Relaxed structures from a DFT study of Ge on As's site at the Ga core of the 30° Shockley partial in GaAs (F-43m)

They can include metastable forms and reference structures, such as a clean host or a free molecule. Learned potentials proposed many of the starting structures, and made any amorphous part.

The defect in the dipole's cell (As287Ga288Ge, charge +2, net moment 1 μB), relaxed in r2SCAN:
576
Lattice="21.4436 -19.6645 0.9696 20.3312 19.6645 -0.8532 0 0 16.0337" pbc="T T T"
As 12.494 9.395 -0.352
Ga 28.721 10.226 -0.282
As 17.195 6.133 -0.177
Ga 26.447 6.955 -0.191
As 19.486 9.397 -0.164
As 26.422 9.4 -0.205
Ga 14.825 10.21 -0.236
Ga 21.8 10.211 -0.156
As 14.848 12.676 -0.219
Ga 24.111 13.482 -0.155
As 21.915 2.853 -0.052
Ga 17.263 3.682 -0.107
Ga 24.213 3.676 -0.073
As 24.149 6.127 -0.138
Ga 19.513 6.944 -0.143
As 21.801 12.666 -0.13
Ga 17.18 13.488 -0.144
As 17.239 15.95 -0.068
As 24.133 15.935 -0.086
Ga 19.574 16.78 -0.037
As 12.972 -0.457 0.146
As 19.738 -0.412 0.084
Ga 15.219 0.412 0.063
Ga 22.041 0.402 0.078
Ga 29.073 0.449 0.093
Ga 19.875 -2.862 0.19
Ga 12.99 -2.916 0.287
Ga 26.877 -2.861 0.283
As 29.293 -6.952 0.417
As 31.633 -3.626 0.428
Ga 10.73 -6.299 0.465
Ga 31.623 -6.105 0.506
As 10.758 -3.893 0.473
As 8.393 -7.006 0.594
Ga 6.098 -2.9 0.713
Ga 33.987 -2.875 0.803
As 6.135 -0.427 0.852
Ga 3.897 0.444 0.953
As 34.281 -0.404 1.093
As 41.191 -0.418 1.078
Ga 38.9 0.425 1.128
As 4.22 2.884 1.193
Ga 6.583 3.683 1.263
Ga 34.542 3.813 1.447
As 6.637 6.139 1.369
As 34.546 6.236 1.51
Ga 8.983 6.918 1.562
Ga 11.327 10.234 1.626
Ga 32.207 0.653 1.668
As 11.429 2.805 1.685
As 32.247 3.05 1.653
As 13.69 6.125 1.728
Ga 29.906 6.999 1.685
As 29.896 9.436 1.699
As 9.58 -0.621 1.76
Ga 13.745 3.669 1.805
As 27.617 6.153 1.805
Ga 16.016 6.943 1.81
As 15.998 9.402 1.782
As 22.958 9.394 1.845
Ga 18.322 10.214 1.836
Ga 25.264 10.211 1.808
As 25.26 12.659 1.831
As 18.437 2.858 1.922
As 25.382 2.854 1.935
Ga 20.746 3.674 1.937
Ga 27.659 3.706 1.86
As 20.679 6.126 1.871
Ga 22.988 6.942 1.864
As 18.335 12.672 1.861
Ga 20.655 13.489 1.883
Ga 23.022 16.777 1.945
As 20.703 15.946 1.958
As 16.286 -0.414 2.122
As 23.244 -0.416 2.083
Ge 30.163 -0.423 2.148
Ga 11.765 0.393 2.078
Ga 18.585 0.41 2.085
Ga 25.549 0.401 2.064
As 18.729 -16.78 2.179
Ga 21.05 -15.95 2.156
As 21.108 -13.497 2.239
As 21.054 -3.679 2.203
Ga 16.415 -2.865 2.221
Ga 23.367 -2.868 2.213
Ga 23.432 -12.682 2.256
Ga 16.524 -12.639 2.292
As 16.513 -10.198 2.325
As 23.451 -10.227 2.289
Ga 18.824 -9.39 2.285
Ga 25.776 -9.42 2.338
As 25.77 -6.963 2.318
As 18.798 -6.941 2.274
Ga 14.16 -6.152 2.348
Ga 21.111 -6.13 2.263
As 14.121 -3.7 2.307
As 28.08 -3.693 2.313
Ga 28.093 -6.146 2.394
Ga 9.555 -3.008 2.403
Ga 30.404 -2.822 2.373
As 30.448 -10.27 2.493
Ga 11.877 -9.429 2.459
As 11.864 -6.991 2.49
As 32.786 -6.953 2.551
Ga 7.232 -6.198 2.611
Ga 35.123 -6.165 2.744
As 7.249 -3.755 2.663
Ga 7.489 0.413 2.74
As 35.17 -3.695 2.814
Ga 37.523 -2.891 2.91
As 2.82 -0.423 2.959
Ga 0.537 0.426 3.01
As 37.714 -0.423 3.111
Ga 35.453 0.469 3.136
As 7.797 2.824 3.256
As 35.621 2.915 3.421
Ga 33.386 7.004 3.543
Ga 10.172 3.579 3.611
As 10.164 6.064 3.599
Ga 31.031 3.804 3.67
As 31.07 6.227 3.68
Ga 12.493 6.919 3.706
As 12.494 9.394 3.657
Ga 28.733 10.23 3.719
As 17.19 6.126 3.831
Ga 26.454 6.962 3.815
As 19.486 9.397 3.842
As 26.429 9.409 3.802
Ga 14.823 10.213 3.774
As 14.842 12.681 3.791
As 14.931 2.851 3.852
As 28.794 2.903 3.886
Ga 17.255 3.671 3.904
Ga 24.218 3.678 3.929
As 24.156 6.13 3.868
Ga 19.509 6.941 3.865
Ga 21.803 10.214 3.851
As 21.812 12.671 3.876
Ga 17.174 13.487 3.865
Ga 24.126 13.492 3.851
As 17.225 15.948 3.941
As 24.176 15.95 3.918
Ga 28.955 0.457 4.033
As 21.921 2.855 3.953
Ga 19.557 16.776 3.972
As 19.78 -0.415 4.082
As 26.683 -0.416 4.117
Ga 15.062 0.408 4.094
Ga 22.075 0.405 4.071
As 22.183 -16.78 4.154
Ga 24.516 -15.952 4.173
Ga 17.606 -15.937 4.204
As 17.585 -3.686 4.222
As 24.547 -3.686 4.24
Ga 19.887 -2.866 4.196
As 12.737 -0.436 4.199
As 17.647 -13.485 4.283
As 24.584 -13.499 4.263
Ga 19.962 -12.669 4.253
Ga 26.917 -12.693 4.332
As 19.972 -10.216 4.287
Ga 15.354 -9.402 4.343
Ga 22.29 -9.404 4.29
As 15.331 -6.957 4.337
As 22.273 -6.95 4.277
Ga 17.637 -6.136 4.28
Ga 24.594 -6.142 4.306
Ga 12.943 -2.883 4.299
Ga 26.869 -2.871 4.271
As 13.051 -10.231 4.429
As 26.948 -10.233 4.357
As 29.29 -6.955 4.425
As 31.634 -3.643 4.44
Ga 29.282 -9.427 4.471
Ga 10.671 -6.135 4.482
Ga 31.622 -6.12 4.531
As 10.638 -3.659 4.495
As 8.384 -6.99 4.6
Ga 6.167 -2.901 4.714
Ga 33.984 -2.898 4.819
As 6.407 -0.438 4.809
Ga 4.081 0.417 4.924
As 34.252 -0.419 5.121
As 41.129 -0.421 5.096
Ga 38.846 0.429 5.15
As 4.248 2.872 5.191
Ga 6.598 3.672 5.256
As 6.647 6.132 5.366
Ga 34.533 3.787 5.466
As 34.535 6.217 5.531
Ga 32.171 0.653 5.602
Ga 8.988 6.917 5.564
Ga 11.329 10.229 5.639
As 11.389 2.782 5.716
As 32.216 3.039 5.671
As 13.679 6.107 5.741
Ga 29.901 7.003 5.705
As 29.894 9.439 5.708
Ga 13.727 3.644 5.822
As 27.61 6.166 5.823
Ga 16.009 6.932 5.818
As 15.996 9.393 5.787
Ga 18.321 10.208 5.842
Ga 25.262 10.206 5.816
As 25.254 12.653 5.844
As 18.441 2.857 5.927
As 25.369 2.858 5.949
Ga 20.749 3.674 5.942
Ga 27.641 3.724 5.878
As 20.68 6.126 5.877
Ga 22.988 6.941 5.869
As 22.957 9.392 5.852
As 18.337 12.668 5.864
Ga 20.658 13.488 5.886
Ga 23.028 16.783 5.938
As 20.71 15.946 5.954
As 16.309 -0.42 6.068
As 23.213 -0.42 6.107
As 30.108 -0.419 6.119
Ga 18.6 0.409 6.055
Ga 25.504 0.407 6.089
As 18.719 -16.779 6.194
Ga 21.042 -15.947 6.168
As 21.104 -13.494 6.249
As 21.049 -3.683 6.216
Ga 16.416 -2.871 6.214
Ga 23.361 -2.872 6.222
Ga 23.427 -12.675 6.266
Ga 16.515 -12.65 6.305
As 16.507 -10.206 6.34
As 23.451 -10.221 6.298
Ga 18.819 -9.395 6.297
Ga 25.778 -9.415 6.349
As 25.772 -6.956 6.327
As 18.793 -6.946 6.288
Ga 14.164 -6.155 6.342
Ga 21.106 -6.135 6.275
As 14.123 -3.706 6.284
As 28.065 -3.682 6.322
Ga 11.63 0.382 6.273
Ga 11.876 -9.433 6.432
As 11.866 -6.996 6.431
Ga 28.1 -6.147 6.403
Ga 30.399 -2.876 6.385
As 30.45 -10.272 6.5
As 32.79 -6.96 6.567
Ga 7.226 -6.21 6.629
Ga 9.524 -3.006 6.62
As 7.225 -3.772 6.708
Ga 35.123 -6.16 6.76
As 35.166 -3.687 6.838
Ga 37.519 -2.886 6.923
As 2.855 -0.415 6.897
Ga 7.35 0.433 6.938
Ga 0.566 0.426 6.963
As 37.669 -0.417 7.137
Ga 35.391 0.474 7.214
As 9.517 -0.615 7.25
As 7.76 2.85 7.283
As 35.605 2.917 7.45
Ga 10.151 3.596 7.633
As 10.156 6.074 7.611
Ga 33.375 7.02 7.559
Ga 31.039 3.78 7.72
As 31.068 6.214 7.693
Ga 12.491 6.919 7.716
As 12.496 9.392 7.667
Ga 28.721 10.226 7.726
As 17.196 6.132 7.838
Ga 26.443 6.96 7.832
As 26.42 9.404 7.814
Ga 14.827 10.208 7.779
As 14.852 12.674 7.795
As 14.952 2.849 7.859
As 28.794 2.897 7.887
Ga 17.263 3.681 7.909
Ga 24.207 3.678 7.944
As 24.147 6.128 7.879
Ga 19.514 6.943 7.872
As 19.486 9.397 7.851
Ga 21.801 10.211 7.859
As 21.802 12.665 7.885
Ga 17.184 13.485 7.869
Ga 24.111 13.482 7.86
As 17.244 15.946 7.94
As 24.134 15.935 7.928
As 21.91 2.853 7.964
Ga 19.578 16.78 7.974
As 19.732 -0.414 8.097
As 26.683 -0.422 8.113
Ga 15.22 0.412 8.078
Ga 22.033 0.403 8.088
Ga 28.952 0.462 8.084
As 22.193 -16.781 8.152
Ga 24.526 -15.954 8.17
Ga 17.595 -15.94 8.218
As 17.567 -3.681 8.233
As 24.542 -3.688 8.249
Ga 19.873 -2.864 8.206
As 12.973 -0.457 8.162
As 17.643 -13.488 8.294
As 24.588 -13.501 8.262
Ga 19.959 -12.672 8.263
Ga 26.924 -12.702 8.334
As 19.972 -10.219 8.296
Ga 22.29 -9.406 8.3
As 15.316 -6.95 8.348
As 22.274 -6.952 8.286
Ga 17.625 -6.132 8.29
Ga 24.594 -6.144 8.316
Ga 12.99 -2.916 8.304
Ga 26.861 -2.876 8.291
As 13.03 -10.203 8.439
As 26.951 -10.237 8.363
Ga 15.343 -9.398 8.353
As 29.291 -6.954 8.436
Ga 29.284 -9.43 8.478
Ga 10.729 -6.3 8.481
Ga 31.62 -6.111 8.536
As 10.758 -3.893 8.489
As 31.639 -3.62 8.461
As 8.393 -7.006 8.606
Ga 6.098 -2.9 8.727
Ga 33.996 -2.851 8.847
As 6.136 -0.428 8.864
Ga 3.899 0.444 8.964
As 41.197 -0.418 9.082
Ga 38.908 0.424 9.129
As 34.187 -0.384 9.2
As 4.221 2.884 9.208
Ga 6.585 3.682 9.279
As 6.638 6.139 9.386
Ga 34.513 3.788 9.495
As 34.534 6.217 9.538
Ga 8.984 6.917 9.579
Ga 11.329 10.23 9.645
As 11.43 2.804 9.702
As 32.207 3.038 9.719
As 13.692 6.121 9.745
Ga 29.892 7.019 9.705
As 29.889 9.451 9.714
As 9.58 -0.621 9.776
Ga 13.747 3.667 9.821
As 27.611 6.154 9.827
Ga 16.018 6.941 9.826
As 16.001 9.399 9.797
Ga 25.263 10.214 9.827
As 25.258 12.662 9.848
As 18.436 2.857 9.94
Ga 27.649 3.706 9.904
As 20.678 6.126 9.888
Ga 22.986 6.943 9.883
As 22.957 9.395 9.862
Ga 18.324 10.212 9.851
As 18.338 12.67 9.876
Ga 20.658 13.489 9.898
As 25.37 2.859 9.957
Ga 20.744 3.674 9.956
As 20.706 15.945 9.971
Ga 23.024 16.777 9.96
As 16.286 -0.414 10.139
As 23.213 -0.421 10.102
As 30.067 -0.419 10.122
Ga 11.766 0.392 10.094
Ga 18.585 0.41 10.103
Ga 25.501 0.408 10.091
As 18.732 -16.782 10.195
Ga 21.051 -15.95 10.17
As 21.047 -3.683 10.22
Ga 16.415 -2.865 10.238
Ga 23.358 -2.872 10.232
Ga 32.209 0.67 10.197
As 21.109 -13.497 10.256
Ga 23.433 -12.682 10.272
Ga 16.512 -12.648 10.314
As 16.507 -10.205 10.343
As 23.452 -10.226 10.306
Ga 18.819 -9.395 10.303
As 25.77 -6.959 10.336
As 18.794 -6.946 10.291
Ga 21.106 -6.135 10.281
As 14.121 -3.7 10.323
As 28.055 -3.686 10.336
Ga 25.778 -9.418 10.355
Ga 14.159 -6.15 10.365
Ga 28.096 -6.15 10.414
Ga 9.555 -3.008 10.419
Ga 30.381 -2.866 10.398
As 30.449 -10.271 10.511
Ga 11.875 -9.426 10.478
As 11.863 -6.988 10.507
As 32.794 -6.956 10.569
Ga 7.231 -6.198 10.626
As 7.248 -3.755 10.679
Ga 35.133 -6.17 10.759
As 35.191 -3.704 10.829
Ga 7.487 0.412 10.756
Ga 37.545 -2.895 10.924
As 2.827 -0.423 10.97
Ga 0.547 0.426 11.016
As 37.777 -0.434 11.119
Ga 35.518 0.417 11.162
As 7.796 2.823 11.273
As 35.633 2.884 11.439
Ga 10.172 3.578 11.628
As 10.165 6.062 11.616
Ga 33.38 7.012 11.564
Ga 31.044 3.867 11.72
As 31.052 6.275 11.701
Ga 12.495 6.915 11.723
As 12.497 9.389 11.673
Ga 28.729 10.238 11.737
As 17.19 6.126 11.849
Ga 26.451 6.965 11.836
As 26.427 9.412 11.82
Ga 14.826 10.207 11.789
As 14.849 12.673 11.806
As 14.931 2.851 11.87
As 28.819 2.883 11.894
Ga 17.255 3.671 11.922
As 24.154 6.131 11.887
Ga 19.509 6.942 11.884
As 19.486 9.397 11.861
Ga 21.802 10.215 11.869
As 21.812 12.672 11.894
Ga 17.18 13.481 11.882
Ga 24.125 13.494 11.869
As 24.174 15.951 11.936
As 21.918 2.856 11.973
Ga 24.213 3.679 11.956
As 17.236 15.941 11.958
Ga 19.566 16.774 11.988
As 19.775 -0.415 12.103
As 26.635 -0.425 12.128
Ga 15.063 0.409 12.112
Ga 22.068 0.406 12.099
Ga 28.898 0.419 12.104
As 22.187 -16.78 12.167
Ga 24.518 -15.951 12.188
Ga 17.603 -15.94 12.218
As 17.584 -3.685 12.24
Ga 19.886 -2.866 12.216
As 12.737 -0.435 12.217
As 17.648 -13.488 12.299
As 24.586 -13.498 12.279
Ga 19.963 -12.67 12.269
Ga 26.92 -12.69 12.349
As 19.971 -10.217 12.304
Ga 22.29 -9.405 12.307
As 22.271 -6.952 12.294
Ga 17.637 -6.135 12.297
Ga 24.591 -6.146 12.326
As 24.537 -3.691 12.259
Ga 12.943 -2.882 12.316
Ga 26.853 -2.874 12.308
As 13.051 -10.224 12.446
As 26.951 -10.229 12.374
Ga 15.354 -9.399 12.36
As 15.331 -6.955 12.354
As 29.295 -6.949 12.443
Ga 29.285 -9.424 12.487
Ga 10.67 -6.132 12.499
Ga 31.626 -6.107 12.538
As 10.637 -3.656 12.512
As 31.651 -3.616 12.456
As 8.382 -6.983 12.618
Ga 6.166 -2.902 12.732
Ga 34.023 -2.883 12.827
As 6.405 -0.439 12.827
Ga 4.078 0.417 12.942
As 34.349 -0.429 13.149
As 41.164 -0.425 13.109
Ga 32.201 0.659 13.093
Ga 38.894 0.429 13.157
As 4.247 2.872 13.208
Ga 6.598 3.672 13.273
As 6.647 6.133 13.382
Ga 34.528 3.785 13.462
As 34.54 6.216 13.541
Ga 8.988 6.917 13.58
Ga 11.33 10.23 13.649
As 11.388 2.782 13.733
As 32.231 3.015 13.654
Ga 29.892 7.026 13.728
As 29.889 9.456 13.73
Ga 13.726 3.644 13.839
As 13.679 6.107 13.758
As 27.612 6.156 13.833
Ga 16.009 6.932 13.836
As 15.996 9.393 13.807
Ga 25.262 10.208 13.834
As 18.441 2.858 13.946
Ga 27.656 3.707 13.888
As 20.68 6.126 13.895
Ga 22.988 6.942 13.889
As 22.956 9.393 13.87
Ga 18.321 10.208 13.861
As 18.337 12.667 13.886
As 25.253 12.655 13.863
Ga 20.658 13.489 13.905
As 25.376 2.857 13.967
Ga 20.748 3.675 13.963
As 20.71 15.946 13.976
Ga 23.028 16.784 13.958
As 16.309 -0.419 14.088
As 23.218 -0.418 14.13
As 30.204 -0.364 14.062
Ga 18.6 0.41 14.077
Ga 25.512 0.405 14.132
As 18.731 -16.777 14.204
Ga 21.048 -15.944 14.182
As 21.05 -3.682 14.235
Ga 16.416 -2.869 14.232
Ga 23.361 -2.87 14.247
As 21.11 -13.492 14.265
Ga 23.431 -12.672 14.282
Ga 16.516 -12.647 14.318
As 23.455 -10.218 14.315
Ga 18.821 -9.393 14.314
As 25.778 -6.95 14.344
As 18.794 -6.944 14.305
Ga 21.107 -6.133 14.293
As 14.123 -3.704 14.301
As 28.077 -3.668 14.34
Ga 11.629 0.382 14.291
As 16.509 -10.203 14.355
Ga 11.876 -9.427 14.449
Ga 25.782 -9.41 14.366
As 11.866 -6.991 14.447
Ga 14.165 -6.153 14.359
Ga 28.106 -6.134 14.421
Ga 30.403 -2.819 14.384
As 30.451 -10.271 14.516
As 32.793 -6.959 14.574
Ga 7.225 -6.21 14.649
Ga 9.523 -3.006 14.638
As 7.224 -3.771 14.726
Ga 35.129 -6.168 14.77
As 35.182 -3.7 14.846
Ga 37.532 -2.889 14.937
As 2.856 -0.414 14.921
Ga 0.567 0.426 14.99
Ga 7.347 0.433 14.956
As 37.734 -0.423 15.138
Ga 35.478 0.481 15.187
As 9.515 -0.614 15.268
As 7.758 2.85 15.301
As 35.624 2.923 15.444
Ga 10.15 3.597 15.65
As 10.155 6.075 15.627
Ga 33.379 7.026 15.564
Ga 31.051 3.779 15.691
As 31.076 6.215 15.694
Ga 12.49 6.922 15.732
As 14.952 2.85 15.877
As 28.813 2.885 15.888
As 26.755 -0.405 16.117
As 22.192 -16.78 16.171
Ga 24.525 -15.954 16.188
Ga 17.607 -15.933 16.227
As 17.651 -13.483 16.307
As 24.589 -13.5 16.28
Ga 19.965 -12.667 16.278
As 19.977 -10.215 16.312
Ga 22.294 -9.401 16.316
As 22.279 -6.947 16.302
Ga 17.627 -6.13 16.307
Ga 24.6 -6.137 16.333
As 17.569 -3.679 16.25
As 24.556 -3.68 16.265
Ga 26.924 -12.701 16.351
As 26.951 -10.237 16.38
Ga 15.345 -9.394 16.367
As 15.318 -6.947 16.364
As 13.032 -10.198 16.452
Ga 29.284 -9.426 16.493
